Simulation summary

crystal  space group  system  method  remark  result
amorphous indium gallium zinc oxide with an atomic ratio of In:Ga:Zn = 4:1:1  -  O atom (bonded to 4 In; to 3 In without the defect; 3.51 Å from the defect) at interstitial H (charge -1; as a hydroxyl; nearest metals Zn at 2.5 Å, In at 2.5 Å, In at 2.7 Å, In at 2.8 Å and In at 3.0 Å)  HSE06 on r2SCAN geometries  such values missed their lab check; a learned potential made the glass; metals trap two of the electrons, and in HSE06 such forms are almost never as stable as charge +1; includes a lasting rearrangement of the glass  NQCC C_Q for ¹⁷O 3.45 MHz
solid Zn(C8H14NO)2 (C8H14NO has SMILES CC([O-])=CC(C)=NC(C)C)  -  molecular crystal, space group Iba2, 4 formula units per primitive cell  rev-vdW-DF2  this method missed its lab check on differences between like compounds; probably too high, as the crystal has no thermal expansion or disorder  molar sublimation entropy Δ_subS_m(298 K, 1 bar) 251 J/(mol K)
bare anatase TiO2(101)  -  reaction Ti* + ZrCl4(g) → [1 Zr in Ti's place]* + TiCl4(g) at a top Ti atom (originally bonded to 5 O), 1.55 nm² cell  ωB97M-V//r2SCAN+rVV10  not checked against measurements  calculated reaction energy of the conversion reaction 0.17 eV
reaction PH* → H* + P* on Al/Cu-terminated θ-CuAl2(101)  -  -  optB88-vdW//rev-vdW-DF2  the same calculation in rev-vdW-DF2 missed its lab check  ETS − EIS, with the adsorbed reactant as initial state 0.57 eV
pristine β-Ga2O3(010)  -  Si atom (in H5Si2; bonded to 3 H and Si) of reacted Si2H6 (split into H5Si2 (on O) and H (on Ga)), coverage 0.73 per nm²  HSE06 ΔSCF on r2SCAN+rVV10 geometries  its lab check passed, but had no case like this; the surface is metastable, as it has a lower form; other products may be lower  binding energy Eb of the silicon 2p3/2 level with respect to the vacuum level of the surface without adsorbates (calibrated to one measured line) 106.96 eV
bare (-111)-oriented monoclinic ZrO2 surface  -  ordered monolayer of the phosphonic acid C7H9O3P (R-PO(OH)2 → RPO3H* + H*, R = benzyl, H* on a surface anion)  r2SCAN+rVV10 on rev-vdW-DF2 geometries  this kind of calculation missed its lab check; at one density or more, a proton has passed between the heads, so the equation gives their average form; at one density or more, protons moved, so the layer isn't quite the equation's product  more stable of the coverages 2.25 and 4.51 by energy per molecule 2.25 molecules/nm²
cubic niobium carbide (NbC)  Fm-3m  vacancy-mediated Sn diffusion, on Nb's site, paired with a vacancy of Nb, rich limits set by the pure elements or spontaneous vacancies, ignoring other compounds  r²SCAN  this method missed its lab check; an upper bound; diffusion in real samples may be far faster  Nb-rich activation energy for diffusion via equilibrium vacancies 7.77 eV; C-rich activation energy for diffusion via equilibrium vacancies 7.71 eV
amorphous InGaO_x (In/Ga = 1/2)  -  O atom (neighbours Ga at 1.78 Å (which has 4 O), In at 2.12 Å (6 O), In at 2.22 Å (6 O)), defect-free, quenched sample 8, 1 eV broadening, energy scale calibrated to ZnO's measured peak  r2SCAN with a full core hole  not checked against measurements; a learned potential made the glass  O K-edge absorption intensity at the top of peak 1 of 3 (as a cross section) 0.95 Mb; O K-edge XANES peak height (absolute cross section, 2nd of 3 peaks) 0.73 Mb; O K-edge absorption cross section at the 3rd of 3 peaks 0.35 Mb
HZO (HfZrO4)  Pc  Ga_Hf–La_Zr pair, polar orthorhombic phase, Hf and Zr in alternate (001) planes, charge -1, spin 1/2, about C1 symmetry, nucleus: Ga with 5 O at 1.89 to 2.10 Å, part of the defect, 2.69 Å from the atom with the most spin  r2SCAN on HSE06 geometries  this charge is never the stable one  nuclear quadrupole coupling constant (NQCC) of gallium-69 15.1 MHz; atomic spin population (Voronoi partitioning) -0.004 electrons
zircon-type hafnium silicate  -  P_Si–V_Hf pair, charge 0, spin 1/2, about C1 symmetry, nucleus: O with 1 Si at 1.63 Å and 2 Hf at 2.11 to 2.26 Å, 2.85 Å from the atom with the most spin  DD-PBE0 on HSE06 geometries  this charge is never the stable one  Fermi contact hyperfine coupling a_iso of ¹⁷O -3.45 MHz; A_dip(¹⁷O) (A∥ = A_iso + 2A_dip) -2.82 MHz; ¹⁷O NQCC 2.92 MHz; atomic spin population (Voronoi partitioning) 0.013 electrons
the aqueous cleavage of the Si-Si bond of Si(OH)3-SiH2PH2 (a cluster model of phosphorus-doped silicon) by OH⁻  -  3 further explicit waters, etchant at 1 mol/L, associative path  LC-ωPBE-D3(BJ)/SMD//B3LYP-D4  this method missed its lab check; in ωB97M-V/SMD it lies below a neighboring minimum, so is no barrier from that side  Gibbs free energy ΔG at 25 °C of the second transition state, in which the Si–Si bond breaks, referenced to infinitely separated reactants 32.2 kJ/mol
regular Ge-Si bond adjacent to the SiO2/Ge(001) interface  -  0.2 Å into the amorphous SiO2 from interface 2, at a site bonded to 2 Ge + 1 O + 1 Si  HSE06  one site in one model; one charge is only metastable; includes a wider rearrangement of the stack; the defect moves or rebonds away from this site; a lower state of another sort isn't counted; not converged with the cell's size; this method missed its lab check; includes rebonding  configuration-coordinate difference ΔQ between the +2 and 0 charge states 21.9 amu^½ Å
initially clean asymmetric-dimer Si(100)-p(2×2) with Br added to a coverage of 13.5 × 10¹⁴ atoms/cm²  -  recoil ejection of Si2Br5 from the surface, kick along the outward normal to the group Si2Br5 as a whole, which has 1 Si-Si bond to the surface and whose Si lies 3.48 Å below the highest atom, 1.18 nm² cell at 0 K  r2SCAN+rVV10 on r2SCAN geometries  the same calculation in r2SCAN missed its lab check on differences between elements' cohesive energies  unrelaxed removal energy of neutral Si2Br5 (all atoms fixed) 3.01 eV
excess Ge atom in non-crystalline Ta3N5  -  Fermi level at mid-gap  HSE06 on r2SCAN geometries  not checked against measurements; a learned potential made the glass  energetically favored charge state 4 e
Al2=O• dangling bond near the a-Al2O3/1L WSe2 interface  -  1.5 Å into the amorphous Al2O3 from interface 1  r2SCAN+rVV10  one site in one model; one charge is only metastable; includes a wider rearrangement of the stack; the same calculation in HSE06 missed its lab check  E(0/-1) − Ev, 1L-WSe2 -0.49 eV
glassy TiSi2O6  -  one Cl2 molecule, at one cell's bottleneck, in a ring of 2 Ti, 4 Si and 6 O atoms, centred 2.27 Å from the nearest atom of the undisturbed glass, closest contact Cl to O 2.69 Å  r2SCAN+rVV10  a learned potential made the glass; bonds of the glass change; for the intact gas, which may also react with the glass  jump length across the barrier 6.5 Å; greatest start-to-end displacement of an atom of the glass matrix in the activated hop 0.6 Å; single-jump Ea from the less stable side (coarser settings) 1.71 eV; single-hop migration barrier from the deeper site (coarser settings) 1.99 eV